{"formula": "rhombohedral CaGa2As2O7", "sg": "R32", "case": "substitutional sulfur impurity at the oxygen site (2-fold site), substituted fraction x = 1/21", "xc": "DFT-HSE06", "calculated widest DOS gap near the Fermi level EF [eV]": 4.600, "calculated gap between the highest occupied and lowest unoccupied levels [eV]": 4.600}
{"formula": "CsMnBiCl6", "sg": "P312", "xc": "PBEsol+DMFT", "highest long-lived on-site d-electron moment in the paramagnetic (PM) phase [μB]": 4.877, "largest equal-time local magnetic moment of any d shell [μB]": 4.889}
{"formula": "monoclinic CoZnO2", "sg": "Pc", "case": "neutral zinc antisite on the cobalt site, 32-atom cell, chemical potentials of the pure elements", "xc": "DFT-HSE06", "remark": "doubtful: it includes the strain energy of another functional's geometry", "E_form [eV]": 0.03}
{"formula": "cinnabar-type HgSe", "sg": "P3_221", "case": "substitutional silicon impurity at the selenium site, doped with 8.33% silicon", "xc": "r²SCAN+D3(BJ)", "lattice constant a [Å]": 4.286, "c [Å]": 9.675, "average of the 2 shortest interatomic distances from the doping site [Å]": 2.462, "relative change in mean atomic volume [%]": -1.969}
{"formula": "ZrAu2Al2", "sg": "P4/nmm", "case": "(100) surface, 6.1 Å film", "xc": "DFT-PBEsol", "work function Φ [eV]": 4.44}
{"formula": "TlHF2", "case": "slab model of the (100) surface, about 9 Å thick, orientation given in the ordered crystal's axes, with bromine in place of the outermost fluorine", "xc": "MVS", "E_vac − E_VBM [eV]": 7.14}
{"formula": "Mo2C", "sg": "P-31m", "case": "Pb substituting for Mo, 1 in 18", "xc": "DFT-HSE06", "density of states N(E) averaged over approximately EF ± 0.4 eV [states/eV per atom]": 0.441}
{"formula": "monoclinic YPd4Zn8", "sg": "C2/m", "case": "neutral zinc antisite on the palladium site, 26-atom cell, chemical potentials of the pure elements", "xc": "SevenNet-0 (machine-learned potential)", "E_form [eV]": 0.91}
{"formula": "MgHfO3", "sg": "R-3", "case": "neutral Hf interstitial, 40-atom cell", "xc": "AK13", "total spin moment per cell [μB]": 2, "largest atomic spin magnetic moment [μB]": 1.067}
{"formula": "ZrSe", "sg": "P63/mmc", "xc": "DFT-PBEsol", "compression modulus [GPa]": 131}
{"formula": "tetragonal La2CoNiN", "sg": "P4/mmm", "xc": "DFT-HSE06", "density of states N(E) averaged over approximately EF ± 0.4 eV [states/eV per atom]": 0.428}
{"formula": "monoclinic Pd2AsTe", "sg": "P2_1/c", "case": "(010) face, slab thickness = 9.7 Å", "xc": "DFT-HSE06", "remark": "doubtful: it includes the strain energy of another functional's geometry", "surface energy γ [J/m^2]": 0.71}